The reaction O-H* + HfCl4 → O-HfCl3* + HCl at a full inhibitor layer of butylamine (bound by BuNH2 + OH* → C4H10N* + H2O; 4.2 per nm²), less one molecule per cell, on amorphous HfO₂ with 6.7 OH/nm² (A = 1.19 nm² per cell) was studied in optB88-vdW//r²SCAN+rVV10 (remark: not checked against measurements; one patch of a glass that a learned potential made), where its E(adsorbed products) − E(separated reactants) equals -0.99 eV.
interstitial H near the pseudomorphic Al₀.₅Ga₀.₅N/GaN(0001) interface (5.3 Å into the GaN from interface 1, the Ga face, (0001), of GaN against Al0.5Ga0.5N, bonded to 1 N at charge +1, bonded to 3 Ga at charge -1, Fermi level at the VBM of GaN, against H2 molecules) was studied in r2SCAN meta-GGA (remark: one site in one model; not checked against measurements), where its ΔEf, charge state +1 equals -0.16 eV, its ΔEf, charge state 0 equals 2.93 eV and its ΔEf, charge state -1 equals 4.42 eV.